{"compound": "NaBa2NpO6", "space_group": "Fm-3m, cubic", "method": "r2SCAN", "distance to the next conduction band [eV]": 1.04, "hole mass [m_e]": 6.9, "hole density of states mass [m_e]": 27, "effective density of valence states at 300 K [per cm³]": 3.6e+21, "distance to the next valence band [eV]": 0.00}
{"compound": "Na6CeO5", "space_group": "I4mm, tetragonal", "method": "r2SCAN", "distance to the next conduction band [eV]": 0.14, "hole mass [m_e]": 3.5, "hole density of states mass [m_e]": 20, "effective density of valence states at 300 K [per cm³]": 2.3e+21, "distance to the next valence band [eV]": 0.00}